- gas-phase reaction SnH3(NH2) → SnH2(NH2) + H: a collision-limit estimate on PBE0-D3(BJ) (remark: not checked against measurements) log10 of the upper-bound first-order rate constant (s⁻¹) in the high-pressure limit at 200 °C -15.6, log10 of the upper-bound first-order rate constant (s⁻¹) in the high-pressure limit at 300 °C -10.0, log10 of the upper-bound first-order rate constant (s⁻¹) in the high-pressure limit at 400 °C -6.0
- gas-phase reaction MgCp(NEtMe) → MgCp + NEtMe: a collision-limit estimate on ωB97M-V//PBE0-D3(BJ) (remark: not checked against measurements) log10 of the upper-bound first-order rate constant (s⁻¹) in the high-pressure limit at 200 °C -14.3, log10 of the upper-bound first-order rate constant (s⁻¹) in the high-pressure limit at 300 °C -8.6, log10 of the upper-bound first-order rate constant (s⁻¹) in the high-pressure limit at 400 °C -4.6
- the gas-phase reaction GaPhCl2 → GaCl2 + Ph: a collision-limit estimate on r2SCAN-D4//PBE0-D3(BJ) (remark: not checked against measurements) log10 of the upper-bound first-order rate constant (s⁻¹) in the high-pressure limit at 200 °C -16.9, log10 of the upper-bound first-order rate constant (s⁻¹) in the high-pressure limit at 300 °C -10.5, log10 of the upper-bound first-order rate constant (s⁻¹) in the high-pressure limit at 400 °C -6.0
- gas-phase reaction TiMe(OMe)3 → TiMe(OMe)2 + OMe: a collision-limit estimate on ωB97M-V//PBE0-D3(BJ) (remark: not checked against measurements; unsure, as CCSD(T) disagrees) log10 of the upper-bound first-order rate constant (s⁻¹) in the high-pressure limit at 200 °C -24.4, log10 of the upper-bound first-order rate constant (s⁻¹) in the high-pressure limit at 300 °C -16.6, log10 of the upper-bound first-order rate constant (s⁻¹) in the high-pressure limit at 400 °C -11.1
- gas-phase reaction Ti(NMe2)3(iPr-amd) → Ti(NMe2)3 + iPr-amd, iPr-amd: N,N'-diisopropylacetamidinato: a collision-limit estimate on r2SCAN-D4//PBE0-D3(BJ) (remark: not checked against measurements) log10 of the upper-bound first-order rate constant (s⁻¹) in the high-pressure limit at 200 °C -19.3, log10 of the upper-bound first-order rate constant (s⁻¹) in the high-pressure limit at 300 °C -12.2, log10 of the upper-bound first-order rate constant (s⁻¹) in the high-pressure limit at 400 °C -7.2
- the gas-phase reaction NbF4Br → NbF4 + Br: a collision-limit estimate on CCSD(T)//PBE0-D3(BJ) (remark: not checked against measurements) log10 of the upper-bound first-order rate constant (s⁻¹) in the high-pressure limit at 200 °C -14.3, log10 of the upper-bound first-order rate constant (s⁻¹) in the high-pressure limit at 300 °C -8.9, log10 of the upper-bound first-order rate constant (s⁻¹) in the high-pressure limit at 400 °C -5.0
- the gas-phase reaction GaH2Me → GaHMe + H: a collision-limit estimate on CCSD(T)//PBE0-D3(BJ) (remark: not checked against measurements) log10 of the upper-bound first-order rate constant (s⁻¹) in the high-pressure limit at 200 °C -20.4, log10 of the upper-bound first-order rate constant (s⁻¹) in the high-pressure limit at 300 °C -13.8, log10 of the upper-bound first-order rate constant (s⁻¹) in the high-pressure limit at 400 °C -9.2
- gas-phase reaction BMe2(SiCl3) → BMe2 + SiCl3: a collision-limit estimate on CCSD(T)//PBE0-D3(BJ) (remark: not checked against measurements) log10 of the upper-bound first-order rate constant (s⁻¹) in the high-pressure limit at 200 °C -22.5, log10 of the upper-bound first-order rate constant (s⁻¹) in the high-pressure limit at 300 °C -15.2, log10 of the upper-bound first-order rate constant (s⁻¹) in the high-pressure limit at 400 °C -10.2
- gas-phase reaction NbF3 → NbF2 + F: a collision-limit estimate on ωB97M-V//PBE0-D3(BJ) (remark: not checked against measurements; a ground state's spin is unsure) log10 of the upper-bound first-order rate constant (s⁻¹) in the high-pressure limit at 200 °C -45.0, log10 of the upper-bound first-order rate constant (s⁻¹) in the high-pressure limit at 300 °C -34.3, log10 of the upper-bound first-order rate constant (s⁻¹) in the high-pressure limit at 400 °C -26.8
- gas-phase reaction [GaH2(NEtMe)]2 → 2 GaH2(NEtMe): a collision-limit estimate on CCSD(T)//PBE0-D3(BJ) (remark: not checked against measurements) log10 of the upper-bound first-order rate constant (s⁻¹) in the high-pressure limit at 200 °C -0.9, log10 of the upper-bound first-order rate constant (s⁻¹) in the high-pressure limit at 300 °C 2.9, log10 of the upper-bound first-order rate constant (s⁻¹) in the high-pressure limit at 400 °C 5.5
- gas-phase reaction W(CO)5 → W(CO)4 + CO: a collision-limit estimate on ωB97M-V//PBE0-D3(BJ) (remark: not checked against measurements) log10 of the upper-bound first-order rate constant (s⁻¹) in the high-pressure limit at 200 °C -1.3, log10 of the upper-bound first-order rate constant (s⁻¹) in the high-pressure limit at 300 °C 2.1, log10 of the upper-bound first-order rate constant (s⁻¹) in the high-pressure limit at 400 °C 4.5
- gas-phase reaction NBr3 → NBr2 + Br: a collision-limit estimate on PBE0-D3(BJ) (remark: not checked against measurements) log10 of the upper-bound first-order rate constant (s⁻¹) in the high-pressure limit at 200 °C 5.3, log10 of the upper-bound first-order rate constant (s⁻¹) in the high-pressure limit at 300 °C 7.3, log10 of the upper-bound first-order rate constant (s⁻¹) in the high-pressure limit at 400 °C 8.7
- gas-phase reaction ZnCl2(NH2Me) → ZnCl2 + MeNH2: a collision-limit estimate on r2SCAN-D4//PBE0-D3(BJ) (remark: not checked against measurements) log10 of the upper-bound first-order rate constant (s⁻¹) in the high-pressure limit at 200 °C 5.6, log10 of the upper-bound first-order rate constant (s⁻¹) in the high-pressure limit at 300 °C 7.5, log10 of the upper-bound first-order rate constant (s⁻¹) in the high-pressure limit at 400 °C 8.8
- gas-phase reaction MnH(CO)5 → MnH(CO)4 + CO: a collision-limit estimate on r2SCAN-D4//PBE0-D3(BJ) (remark: not checked against measurements) log10 of the upper-bound first-order rate constant (s⁻¹) in the high-pressure limit at 200 °C -3.5, log10 of the upper-bound first-order rate constant (s⁻¹) in the high-pressure limit at 300 °C 0.4, log10 of the upper-bound first-order rate constant (s⁻¹) in the high-pressure limit at 400 °C 3.1
- gas-phase reaction Ga(SiCl3)Cl2 → GaCl2 + SiCl3: a collision-limit estimate on CCSD(T)//PBE0-D3(BJ) (remark: not checked against measurements) log10 of the upper-bound first-order rate constant (s⁻¹) in the high-pressure limit at 200 °C -12.6, log10 of the upper-bound first-order rate constant (s⁻¹) in the high-pressure limit at 300 °C -7.1, log10 of the upper-bound first-order rate constant (s⁻¹) in the high-pressure limit at 400 °C -3.2
- the gas-phase reaction SnMe3(NSi2H6) → SnMe3 + NSi2H6, NSi2H6: disilylamido: a collision-limit estimate on CCSD(T)//PBE0-D3(BJ) (remark: not checked against measurements) log10 of the upper-bound first-order rate constant (s⁻¹) in the high-pressure limit at 200 °C -22.1, log10 of the upper-bound first-order rate constant (s⁻¹) in the high-pressure limit at 300 °C -14.8, log10 of the upper-bound first-order rate constant (s⁻¹) in the high-pressure limit at 400 °C -9.8
- gas-phase reaction B(tBu)Cl2 → BCl2 + tBu: a collision-limit estimate on PBE0-D3(BJ) (remark: not checked against measurements) log10 of the upper-bound first-order rate constant (s⁻¹) in the high-pressure limit at 200 °C -22.1, log10 of the upper-bound first-order rate constant (s⁻¹) in the high-pressure limit at 300 °C -14.8, log10 of the upper-bound first-order rate constant (s⁻¹) in the high-pressure limit at 400 °C -9.7
- gas-phase reaction HfI4 → HfI3 + I: a collision-limit estimate on ωB97M-V//PBE0-D3(BJ) (remark: not checked against measurements) log10 of the upper-bound first-order rate constant (s⁻¹) in the high-pressure limit at 200 °C -19.6, log10 of the upper-bound first-order rate constant (s⁻¹) in the high-pressure limit at 300 °C -13.1, log10 of the upper-bound first-order rate constant (s⁻¹) in the high-pressure limit at 400 °C -8.5
- gas-phase reaction Al(iPr-amd)3 → Al(iPr-amd)2 + iPr-amd, iPr-amd: N,N'-diisopropylacetamidinato: a collision-limit estimate on ωB97M-V//PBE0-D3(BJ) (remark: not checked against measurements) log10 of the upper-bound first-order rate constant (s⁻¹) in the high-pressure limit at 200 °C -32.1, log10 of the upper-bound first-order rate constant (s⁻¹) in the high-pressure limit at 300 °C -22.5, log10 of the upper-bound first-order rate constant (s⁻¹) in the high-pressure limit at 400 °C -15.8
- gas-phase reaction Li(dmp) → Li + dmp, dmp: 3-dimethylaminopropyl: a collision-limit estimate on ωB97M(2)//PBE0-D3(BJ) (remark: not checked against measurements) log10 of the upper-bound first-order rate constant (s⁻¹) in the high-pressure limit at 200 °C -9.2, log10 of the upper-bound first-order rate constant (s⁻¹) in the high-pressure limit at 300 °C -4.6, log10 of the upper-bound first-order rate constant (s⁻¹) in the high-pressure limit at 400 °C -1.3
- gas-phase reaction NbF2 → NbF + F: a collision-limit estimate on CCSD(T)//PBE0-D3(BJ) (remark: not checked against measurements) log10 of the upper-bound first-order rate constant (s⁻¹) in the high-pressure limit at 200 °C -55.5, log10 of the upper-bound first-order rate constant (s⁻¹) in the high-pressure limit at 300 °C -43.0, log10 of the upper-bound first-order rate constant (s⁻¹) in the high-pressure limit at 400 °C -34.1
- the gas-phase reaction SbCl2(NiPr2) → SbCl2 + NiPr2: a collision-limit estimate on ωB97M(2)//PBE0-D3(BJ) (remark: not checked against measurements) log10 of the upper-bound first-order rate constant (s⁻¹) in the high-pressure limit at 200 °C -6.8, log10 of the upper-bound first-order rate constant (s⁻¹) in the high-pressure limit at 300 °C -2.1, log10 of the upper-bound first-order rate constant (s⁻¹) in the high-pressure limit at 400 °C 1.2
- gas-phase reaction Be(OH)2 → Be(OH) + OH: a collision-limit estimate on ωB97M(2)//PBE0-D3(BJ) (remark: not checked against measurements) log10 of the upper-bound first-order rate constant (s⁻¹) in the high-pressure limit at 200 °C -45.2, log10 of the upper-bound first-order rate constant (s⁻¹) in the high-pressure limit at 300 °C -34.3, log10 of the upper-bound first-order rate constant (s⁻¹) in the high-pressure limit at 400 °C -26.7
- gas-phase reaction Mo(NtBu)2(NMe2)2 → Mo(NtBu)2(NMe2) + NMe2: a collision-limit estimate on ωB97M(2)//PBE0-D3(BJ) (remark: not checked against measurements) log10 of the upper-bound first-order rate constant (s⁻¹) in the high-pressure limit at 200 °C -14.8, log10 of the upper-bound first-order rate constant (s⁻¹) in the high-pressure limit at 300 °C -8.6, log10 of the upper-bound first-order rate constant (s⁻¹) in the high-pressure limit at 400 °C -4.3
- gas-phase reaction [LiH]2 → 2 LiH: a collision-limit estimate on r2SCAN-D4//PBE0-D3(BJ) (remark: not checked against measurements) log10 of the upper-bound first-order rate constant (s⁻¹) in the high-pressure limit at 200 °C -4.9, log10 of the upper-bound first-order rate constant (s⁻¹) in the high-pressure limit at 300 °C -1.2, log10 of the upper-bound first-order rate constant (s⁻¹) in the high-pressure limit at 400 °C 1.4
- gas-phase reaction SiMe3(CF3) → SiMe2(CF3) + Me: a collision-limit estimate on PBE0-D3(BJ) (remark: not checked against measurements) log10 of the upper-bound first-order rate constant (s⁻¹) in the high-pressure limit at 200 °C -22.7, log10 of the upper-bound first-order rate constant (s⁻¹) in the high-pressure limit at 300 °C -15.4, log10 of the upper-bound first-order rate constant (s⁻¹) in the high-pressure limit at 400 °C -10.3
- gas-phase reaction ZnCp2 → ZnCp + Cp: a collision-limit estimate on r2SCAN-D4//PBE0-D3(BJ) (remark: not checked against measurements) log10 of the upper-bound first-order rate constant (s⁻¹) in the high-pressure limit at 200 °C -7.3, log10 of the upper-bound first-order rate constant (s⁻¹) in the high-pressure limit at 300 °C -2.7, log10 of the upper-bound first-order rate constant (s⁻¹) in the high-pressure limit at 400 °C 0.5
- gas-phase reaction ScCp2(NHMe) → ScCp2 + NHMe: a collision-limit estimate on r2SCAN-D4//PBE0-D3(BJ) (remark: not checked against measurements) log10 of the upper-bound first-order rate constant (s⁻¹) in the high-pressure limit at 200 °C -17.9, log10 of the upper-bound first-order rate constant (s⁻¹) in the high-pressure limit at 300 °C -11.3, log10 of the upper-bound first-order rate constant (s⁻¹) in the high-pressure limit at 400 °C -6.7
- gas-phase reaction SnCl2(OiPr)2 → SnCl(OiPr)2 + Cl: a collision-limit estimate on ωB97M(2)//PBE0-D3(BJ) (remark: not checked against measurements) log10 of the upper-bound first-order rate constant (s⁻¹) in the high-pressure limit at 200 °C -22.3, log10 of the upper-bound first-order rate constant (s⁻¹) in the high-pressure limit at 300 °C -15.3, log10 of the upper-bound first-order rate constant (s⁻¹) in the high-pressure limit at 400 °C -10.4
- the gas-phase reaction ZnH(OSiMe3) → ZnH + OSiMe3: a collision-limit estimate on CCSD(T)//PBE0-D3(BJ) (remark: not checked against measurements) log10 of the upper-bound first-order rate constant (s⁻¹) in the high-pressure limit at 200 °C -34.6, log10 of the upper-bound first-order rate constant (s⁻¹) in the high-pressure limit at 300 °C -25.5, log10 of the upper-bound first-order rate constant (s⁻¹) in the high-pressure limit at 400 °C -19.1
- gas-phase reaction ReCl2 → ReCl + Cl: a collision-limit estimate on ωB97M-V//PBE0-D3(BJ) (remark: not checked against measurements; a ground state's spin is unsure) log10 of the upper-bound first-order rate constant (s⁻¹) in the high-pressure limit at 200 °C -32.0, log10 of the upper-bound first-order rate constant (s⁻¹) in the high-pressure limit at 300 °C -23.5, log10 of the upper-bound first-order rate constant (s⁻¹) in the high-pressure limit at 400 °C -17.5
- the gas-phase reaction BCl3(thf) → BCl3 + THF, thf: tetrahydrofuran: a collision-limit estimate on ωB97M(2)//PBE0-D3(BJ) (remark: not checked against measurements) log10 of the upper-bound first-order rate constant (s⁻¹) in the high-pressure limit at 200 °C 10.3, log10 of the upper-bound first-order rate constant (s⁻¹) in the high-pressure limit at 300 °C 11.7, log10 of the upper-bound first-order rate constant (s⁻¹) in the high-pressure limit at 400 °C 12.7